When the aqueous oxidation of the Si-Si bond of Si(OH)2-Si on an edge of a ten-atom cage cut from silicon and capped with H, as on a (100) face (a cluster model of silicon) by H2O2 with HF (3 further explicit waters, etchant at 1 mol/L, its parts already together, multistep oxidation) is calculated with r2SCAN-D4/SMD//B3LYP-D4 (remark: this method missed its lab check; the change with temperature is unreliable), the log10 of the Eyring rate per bond in s⁻¹ (80 °C, 1 mol/L of preassociated etchant) is 2.7.
We ran LC-ωPBE-D3(BJ)/SMD//B3LYP-D4 on the reaction of the NH₂O⁻ anion with SiH₃–GeH₃ (model compound for SiGe) that cleaves the Si–Ge linkage in water (3 added explicit waters, c(etchant) = 1 mol/L, along the associative path) (remark: this method missed its lab check; the change with temperature is unreliable; ωB97M-V's barriers for Ge and SiGe are far above those from measured etch rates) and found that its log10 of the Eyring rate per bond in s⁻¹ (80 °C, 1 mol/L of etchant) is 3.1.
When the cleavage of the Si–Si bond in the Si cluster model Si(SiH₃)₂(OH)-SiH₃ by aqueous OH⁻ (2 added explicit waters, c(etchant) = 1 mol/L, along the associative path) is calculated with PBE0-D3(BJ)/SMD//B3LYP-D4 (remark: this method missed its lab check; the change with temperature is unreliable), the log10 of the Eyring rate per bond in s⁻¹ (80 °C, 1 mol/L of etchant) is 3.4.
When the aqueous oxidation of the Si-H bond of Si(GeH3)3-H (a cluster model of SiGe) by H2O2 with NH3 (3 further explicit waters, etchant at 1 mol/L, its parts already together, multistep oxidation) is calculated with PBE0-D3(BJ)/SMD//B3LYP-D4 (remark: this method missed its lab check; the change with temperature is unreliable), the log10 of the Eyring rate per bond in s⁻¹ (80 °C, 1 mol/L of preassociated etchant) is -4.0.
We ran LC-ωPBE-D3(BJ)/SMD//B3LYP-D4 on the aqueous cleavage of the Si-O bond of Si(OH)3-OC2H5 (a cluster model of deposited SiO2) by water (neat H₂O, associative path, 3 added explicit H₂O) (remark: this method missed its lab check; the change with temperature is unreliable) and found that its log10 of the Eyring rate per bond in s⁻¹ (80 °C, in pure water) is -2.6 and its log10 of the Eyring rate per bond in s⁻¹ (160 °C, in pure water) is -1.7.
When the cleavage of the Ti–O bond by H₃PO₄ in water for the TiF₃-OTi(OH)₃ cluster model of TiO₂ (3 additional explicit H₂O, etchant at 1 mol L⁻¹, path starting with binding of the new group at the metal center) is calculated with LC-ωPBE-D3(BJ)/SMD//B3LYP-D4 (remark: this method missed its lab check; the change with temperature is unreliable; the metal has fewer neighbors than in many solids, so may react far more easily than its film; the metal may hold too few waters; ωB97M-V's barriers on metals are below measured ones; forms with a further bridge, which can be much lower, were left out), the log10 of the Eyring rate per bond in s⁻¹ (80 °C, 1 mol/L of etchant) is 5.5 and the log10 of the Eyring rate per bond in s⁻¹ (160 °C, 1 mol/L of etchant) is 6.7.
When acid hydrolysis of the Ti–O bond in the TiO₂ cluster model Ti(OH)₃-OTi(OH)₃ by aqueous H₃O⁺ (extra explicit H2O: 2, etchant: 1 mol/L, reaction type: hydrolysis) is calculated with r2SCAN-D4/SMD//B3LYP-D4 (remark: this method missed its lab check; the change with temperature is unreliable; the metal has fewer neighbors than in many solids, so may react far more easily than its film; the metal may hold too few waters; ωB97M-V's barriers on metals are below measured ones; forms with a further bridge, which can be much lower, were left out), the log10 of the Eyring rate per bond in s⁻¹ (80 °C, 1 mol/L of etchant) is 7.6 and the log10 of the Eyring rate per bond in s⁻¹ (160 °C, 1 mol/L of etchant) is 8.6.
When the aqueous oxidation of the Si-Si bond of SiH(NH2)2-SiH3 (a cluster model of silicon-rich nitride) by H2O2 (stepwise oxidation mechanism, 3 additional explicit waters, etchant concentration 1 mol/L) is calculated with LC-ωPBE-D3(BJ)/SMD//B3LYP-D4 (remark: this method missed its lab check; the change with temperature is unreliable; rough, as its top isn't a saddle), the log10 of the Eyring rate per bond in s⁻¹ (80 °C, 1 mol/L of etchant) is 3.0.